ligand redistribution Ti(CH₃)Cl₃(g) + SiH(CH₃)₃(g) → TiH(CH₃)Cl₂(g) + SiCl(CH₃)₃(g); ωB97M-V//ωB97X-D3(BJ) (remark: not checked against measurements); heat of reaction ΔH at 298 K: 66.9 kJ mol⁻¹; reaction Gibbs free energy (T = 100 °C, p = 1 bar): 60.8 kJ mol⁻¹; reaction Gibbs free energy (T = 200 °C, p = 1 bar): 59.1 kJ mol⁻¹; reaction Gibbs free energy (T = 300 °C, p = 1 bar): 57.4 kJ mol⁻¹; reaction Gibbs free energy (T = 400 °C, p = 1 bar): 55.6 kJ mol⁻¹
clean (101̄0)-oriented GaN surface, F atom (in C5HF6O2; bonded to C, and to Ga of the surface) of reacted hexafluoroacetylacetone (enol) (split into C5HF6O2 (on Ga and N) and H (on N)), adsorbed at an areal density of 1.01/nm²; r2SCAN ΔSCF on r2SCAN+rVV10 geometries (remark: not checked against measurements; other products may be lower); F 1s chemical shift relative to F bonded to C in gas-phase Hhfac, mean over 3 alike atoms: -1.98 eV; initial-state part of the F 1s shift (relative to F bonded to C in gaseous Hhfac, a mean over 3 such atoms): 0.32 eV; final-state (screening) part of the F 1s shift (relative to F bonded to C in gaseous Hhfac, a mean over 3 such atoms): -2.30 eV